First-principles data

formula	space group	system	method	result
ilmenite-type ZnSnO₃	R-3	+2% biaxial strain in the (0001) plane	PET-OMat-S (machine-learned potential)	lowest optical phonon at the zone centre (negative if imaginary) 96.78 cm⁻¹
La₂BiAlO₆	I4/m	-	PET-OMat-S (machine-learned potential)	lowest optical phonon at the zone centre (negative if imaginary) -181.2 cm⁻¹
ordered CdSe₀.₅Te₀.₅	R3m	+1% biaxial strain in the (0001) plane	PET-MAD-S 1.6+D3(BJ) (machine-learned potential)	lowest optical phonon at the zone centre (negative if imaginary) 26.32 cm⁻¹
PtAs₂	C2/c	on the lattice of NiAs2	LDA	lowest optical phonon at the zone centre (negative if imaginary) 41.90 cm⁻¹
Sc₂PbHfO₆	Pmn2₁	-	MACE-MPA-0 (machine-learned potential)	lowest optical phonon at the zone centre (negative if imaginary) 68.40 cm⁻¹
MoSSe	P6₃mc	+2.4% biaxial strain in the (0001) plane	LDA	lowest optical phonon at the zone centre (negative if imaginary) 29.15 cm⁻¹
chalcopyrite CuGaSe₂	I-42d	+3% biaxial strain in the (001) plane	r2SCAN+D3(BJ)	lowest optical phonon at the zone centre (negative if imaginary) 62.80 cm⁻¹
ScAgSTe	Pmm2	-	PET-OMAD-S (machine-learned potential)	lowest optical phonon at the zone centre (negative if imaginary) 66.54 cm⁻¹
CsMgBr₃	P6₃/mmc	-	PBEsol	lowest optical phonon at the zone centre (negative if imaginary) 29.65 cm⁻¹; mean electronic relative permittivity 3.212; long-wavelength refractive index (mean over directions) 1.792; birefringence (extraordinary less ordinary index) 0.013
PtCuGa₆	P-6m2	-	PET-OMat-S (machine-learned potential)	lowest optical phonon at the zone centre (negative if imaginary) -48.07 cm⁻¹
TiTaO₄	I-4m2	-	SevenNet-0 (machine-learned potential)	lowest optical phonon at the zone centre (negative if imaginary) 82.79 cm⁻¹
Li₂SnF₆	P-31m	-0.5% uniaxial strain along [11-20]	r2SCAN	lowest optical phonon at the zone centre (negative if imaginary) 176.8 cm⁻¹; mean electronic relative permittivity 2.172; long-wavelength refractive index (mean over directions) 1.474
KAuS	Cmcm	-2.4% uniaxial strain along [001], other dimensions held	PBEsol	lowest optical phonon at the zone centre (negative if imaginary) 42.92 cm⁻¹
MoS₂	-	nanosheet, -1% uniaxial strain along a shortest lattice vector	REBO (force field)	lowest optical phonon at the zone centre (negative if imaginary) 282.4 cm⁻¹
InSe	-	nanosheet	r2SCAN+D4+SOC	lowest optical phonon at the zone centre (negative if imaginary) 38.25 cm⁻¹
HfSSe	-	nanosheet	PET-MAD-S 1.6 (machine-learned potential)	lowest optical phonon at the zone centre (negative if imaginary) 114.7 cm⁻¹
MoCo₂Al	P4/mmm	-	SevenNet-l3i5 (machine-learned potential)	lowest optical phonon at the zone centre (negative if imaginary) -68.71 cm⁻¹
TiWGe₂Si₂	C2	-	SevenNet-l3i5 (machine-learned potential)	lowest optical phonon at the zone centre (negative if imaginary) 111.4 cm⁻¹
SrAl₄	I4/mmm	-0.8% biaxial strain in the (100) plane	PBEsol	lowest optical phonon at the zone centre (negative if imaginary) 57.17 cm⁻¹
CuPt-ordered In₀.₅Ga₀.₅As	-	-2% biaxial strain in the (0001) plane	MACE-MPA-0 (machine-learned potential)	lowest optical phonon at the zone centre (negative if imaginary) 46.09 cm⁻¹
SnSi4Ge5	I-4m2	-3.6% biaxial strain in the (001) plane	GFN1-xTB (tight binding)	lowest optical phonon at the zone centre (negative if imaginary) 31.09 cm⁻¹
In₂GaAs₃	I-4m2	-	LDA	lowest optical phonon at the zone centre (negative if imaginary) 49.46 cm⁻¹
BaSe₃	P-42₁m	+0.75% biaxial strain in the (001) plane	vdW-DF-cx	lowest optical phonon at the zone centre (negative if imaginary) 58.28 cm⁻¹
ordered Ge₀.₉Si₀.₁	Imm2	-	GFN1-xTB (tight binding)	lowest optical phonon at the zone centre (negative if imaginary) 55.55 cm⁻¹